{"compound": "suspended 5-cation-layer-thick membrane cut parallel to the (010) plane of polar orthorhombic HfO2 (Pmn2_1)", "system": "indexed on a 3.4 × 5.1 × 3.8 Å cell, bare", "method": "HSE06 on r2SCAN+rVV10 geometries", "remark": "not checked against measurements", "specific surface energy (mean of both faces) [J/m^2]": 1.42, "energy difference E − E_m (m: bulk monoclinic P21/c phase) [meV per cation]": 591.5, "E(parent bulk) − E(monoclinic P21/c bulk) [meV per cation]": 135.6, "unsigned vacuum potential jump ΔV_vac between opposite faces [eV]": 0.71}
{"compound": "unsupported 4-cation-layer (101) slab cleaved from ferroelectric o-ZrO2 (Pca21)", "system": "polar axis c, 1×2 cell, with 1 × (O²⁻ added on the positive face and O²⁻ taken off on the negative face) per 74 Å² cell", "method": "PBEsol on r2SCAN+rVV10 geometries", "remark": "not checked against measurements; it may have no barrier to the lower form; only metastable", "specific surface energy (mean of both faces) [J/m^2]": 1.59, "energy difference E − E_m (m: bulk monoclinic P21/c phase) [meV per cation]": 972.0, "formation energy per surface charge pair, referenced to the bare film (negative values are favorable) [eV]": -0.273, "electron potential energy in vacuum outside the positive polar surface minus that outside the negative one [eV]": -0.01}
{"compound": "unsupported 8-cation-layer (110) slab cleaved from ferroelectric o-Hf0.5Zr0.5O2 (Pca21)", "system": "polar axis c, Hf and Zr in alternate planes, bare", "method": "HSE06 on r2SCAN+rVV10 geometries", "remark": "not checked against measurements", "specific surface energy (mean of both faces) [J/m^2]": 1.59, "energy difference E − E_m (m: bulk monoclinic P21/c phase) [meV per cation]": 523.6, "E(parent bulk) − E(monoclinic P21/c bulk) [meV per cation]": 67.1, "unsigned vacuum potential jump ΔV_vac between opposite faces [eV]": 0.00}
{"compound": "free-standing (01-12)-cut membrane of corundum-structured Al2O3 (R-3c) comprising 6 cationic layers", "system": "indexed on a 4.8 × 4.8 × 13.0 Å cell, bare", "method": "LDA on r2SCAN+rVV10 geometries", "remark": "not checked against measurements", "specific surface energy (mean of both faces) [J/m^2]": 2.04, "energy relative to the bulk α (corundum, R-3c) phase [meV per cation]": 515.5, "unsigned vacuum potential jump ΔV_vac between opposite faces [eV]": 0.01}
{"compound": "unsupported w-AlN(11-20) film (P6_3mc, 10 cation layers)", "system": "with 1 NH3 taken up on each face per 27 Å² cell", "method": "r2SCAN on r2SCAN+rVV10 geometries", "remark": "not checked against measurements", "specific surface energy (mean of both faces, relative to the crystal and free NH3 at 0 K) [J/m^2]": 1.36, "energy with respect to bulk wurtzite (P63mc) and gas-phase NH3 at 0 K [meV per cation]": 226.4, "binding energy per adsorbed NH3 relative to the pristine film (negative for favorable binding) [eV]": -1.972}
{"compound": "isolated slab of 3 cation layers cleaved from bulk Fm-3m fluorite CeO2 parallel to (100)", "system": "bare", "method": "r2SCAN on r2SCAN+rVV10 geometries", "remark": "not checked against measurements", "specific surface energy (mean of both faces) [J/m^2]": 1.60, "energy relative to the bulk cubic (fluorite, Fm-3m) phase [meV per cation]": 977.6, "unsigned vacuum potential jump ΔV_vac between opposite faces [eV]": 0.00}
{"compound": "a free-standing (101) film of 4 cation layers cut from anatase (I41/amd) TiO2", "system": "2×1 cell, with 4 H2O taken up on each face per 39 Å² cell", "method": "one-shot HSE06 on r2SCAN+rVV10 orbitals and geometries", "remark": "the same calculation in r2SCAN+rVV10 missed its lab check", "specific surface energy (mean of both faces, relative to the crystal and free H2O at 0 K) [J/m^2]": -0.52, "binding energy per adsorbed H2O relative to the pristine film (negative for favorable binding) [eV]": -0.664}
{"compound": "5-cation-layer rutile (P42/mnm) SnO2(110) slab in vacuum", "system": "bare", "method": "r2SCAN+rVV10", "remark": "not checked against measurements", "specific surface energy (mean of both faces) [J/m^2]": 1.56, "ΔE vs. bulk rutile (P42/mnm) [meV per cation]": 418.3, "unsigned vacuum potential jump ΔV_vac between opposite faces [eV]": 0.00}